[hybrid DFT (HSE06)] wurtzite AlN [P63mc], Ca on Al's site, net spin 1 μB at charge 0 and 0 μB at charge -1 (remark: such energies were too low in their lab check): vertical emission energy if radiative (electron capture at charge 0) = 3.75 eV, vertical photoionization energy (electron release from charge -1) = 5.23 eV, vertical emission energy if radiative (hole capture at charge -1) = 0.36 eV, vertical photoionization energy (hole release from charge 0) = 1.84 eV
[DFT (r2SCAN)] beta-gallia [No. 12], point defect Te(O), 3-coordinate O site, mean O–Ga bond length 1.91 Å, spin-only moments 1 μB (charge +5) and 0 μB (charge +4) (remark: it has rearranged away from the named sites; one charge is never the lowest (negative U); the same atoms are lower as another defect; an unsure charge correction; such energies were too low in their lab check): vertical emission energy if radiative (electron capture at charge +5) = 1.52 eV
[DD-r2SCAN] 4H-silicon carbide [No. 186], V(C)-V(C) complex, C_k–C_k site pair, M(q = 0) = 0 μ_B, M(q = -1) = 1 μ_B (remark: such values missed their lab check): vertical emission energy if radiative (electron capture at charge 0) = 0.58 eV, vertical photoionization energy (electron release from charge -1) = 1.52 eV, vertical emission energy if radiative (hole capture at charge -1) = 1.99 eV, vertical photoionization energy (hole release from charge 0) = 2.92 eV
[HISS] β-silicon nitride, point defect Au(i), M_tot = 0 μ_B at q = +1, M_tot = 1 μ_B at q = 0 (remark: such values missed their lab check): vertical emission energy if radiative (electron capture at charge +1) = 1.64 eV, vertical photoionization energy (electron release from charge 0) = 3.65 eV, vertical emission energy if radiative (hole capture at charge 0) = 2.97 eV, vertical photoionization energy (hole release from charge +1) = 4.99 eV
[hybrid DFT (HSE06)] m-zirconium oxide, point defect Rh(Zr), M_tot = 2 μ_B at q = +1, M_tot = 1 μ_B at q = 0 (remark: such energies were too low in their lab check): vertical emission energy if radiative (electron capture at charge +1) = 3.37 eV, vertical photoionization energy (electron release from charge 0) = 5.03 eV
[hybrid DFT (HSE06)] monoclinic HfO2 [P21/c], As on O's site, on the O site with 4 Hf neighbours at a mean 2.20 Å, net spin 1 μB at charge +4 and 0 μB at charge +3 (remark: it has rearranged away from the named sites; one charge is never the lowest (negative U); an unsure charge correction; the host also self-traps holes; such energies were too low in their lab check): vertical emission energy if radiative (hole capture at charge +3) = 0.59 eV, vertical photoionization energy (hole release from charge +4) = 2.41 eV
[DFT (r2SCAN)] α-quartz silicon dioxide [No. 154], point defect P(O), M_tot = 0 μ_B at q = +3, M_tot = 1 μ_B at q = +2 (remark: it has rearranged away from the named sites; one charge is never the lowest (negative U); a lower electronic state was found; an unsure charge correction; such energies were too low in their lab check): vertical emission energy if radiative (electron capture at charge +3) = 3.73 eV, vertical photoionization energy (hole release from charge +3) = 2.88 eV
[DFT (r2SCAN)] Si2N2O [Cmc21], vacancy of Si, net spin 0 μB at charge 0 and 1 μB at charge -1, in a metastable form at charge -1 (remark: one charge is never the lowest (negative U); such energies were too low in their lab check): vertical emission energy if radiative (electron capture at charge 0) = 1.98 eV, vertical photoionization energy (electron release from charge -1) = 4.09 eV, vertical emission energy if radiative (hole capture at charge -1) = 1.53 eV, vertical photoionization energy (hole release from charge 0) = 3.65 eV
[hybrid DFT (HSE06)] zinc blende SiGe, point defect Pt(Si), ordered alloy, total magnetic moment 1 μB for q = +1 and 2 μB for q = 0 (remark: the same atoms are lower as another defect; the spin is unsure; such energies were too low in their lab check): vertical emission energy if radiative (electron capture at charge +1) = 0.64 eV, vertical photoionization energy (electron release from charge 0) = 0.86 eV, vertical emission energy if radiative (hole capture at charge 0) = 0.23 eV, vertical photoionization energy (hole release from charge +1) = 0.45 eV
[DFT (r2SCAN)] diamond cubic Si [Fd-3m], Pt on Si's site next to Sn on Si's site, net spin 1 μB at charge +1 and 0 μB at charge 0 (remark: the spin is unsure; such energies were too low in their lab check): vertical emission energy if radiative (electron capture at charge +1) = 0.41 eV, vertical photoionization energy (electron release from charge 0) = 0.67 eV, vertical emission energy if radiative (hole capture at charge 0) = 0.11 eV, vertical photoionization energy (hole release from charge +1) = 0.37 eV
[HISS] InGaZnO4 [P2/m], Li on Zn's site next to a vacancy of In, with its cations ordered, on the In site with 6 O neighbours at a mean 2.19 Å, net spin 2 μB at charge 0 and 1 μB at charge -1 (remark: the same atoms are lower as another defect; such values missed their lab check): vertical emission energy if radiative (electron capture at charge 0) = 1.05 eV, vertical photoionization energy (electron release from charge -1) = 3.69 eV, vertical emission energy if radiative (hole capture at charge -1) = 0.35 eV, vertical photoionization energy (hole release from charge 0) = 2.99 eV
[DD-r2SCAN] alpha-aluminium oxide, point defect P(Al), M_tot = 0 μ_B at q = +2, M_tot = 1 μ_B at q = +1 (remark: one charge is never the lowest (negative U); such values missed their lab check): vertical emission energy if radiative (electron capture at charge +2) = 0.79 eV, vertical photoionization energy (electron release from charge +1) = 7.10 eV, vertical emission energy if radiative (hole capture at charge +1) = 3.05 eV, vertical photoionization energy (hole release from charge +2) = 9.36 eV
[DD-r2SCAN] wurtzite gallium(III) nitride [No. 186], V(Ga)-H(i) complex, M_tot = 1 μ_B at q = +1, M_tot = 2 μ_B at q = 0 (remark: the spin is unsure; may be a broken-symmetry spin state; such values missed their lab check): vertical emission energy if radiative (electron capture at charge +1) = 2.17 eV, vertical photoionization energy (electron release from charge 0) = 3.36 eV, vertical emission energy if radiative (hole capture at charge 0) = 0.33 eV, vertical photoionization energy (hole release from charge +1) = 1.52 eV
[HISS] ZB indium(III) phosphide, point defect V(P), M_tot = 1 μ_B at q = +2, M_tot = 0 μ_B at q = +1 (remark: one charge is never the lowest (negative U); such values missed their lab check): vertical emission energy if radiative (electron capture at charge +2) = 0.71 eV, vertical photoionization energy (hole release from charge +2) = 1.02 eV
[hybrid DFT (HSE06)] diamond-cubic Ge [Fd-3m], Cu on Ge's site, net spin 1 μB at charge 0 and 2 μB at charge -1 (remark: the spin is unsure; such energies were too low in their lab check): vertical emission energy if radiative (electron capture at charge 0) = 0.60 eV, vertical photoionization energy (electron release from charge -1) = 0.68 eV, vertical emission energy if radiative (hole capture at charge -1) = 0.11 eV, vertical photoionization energy (hole release from charge 0) = 0.19 eV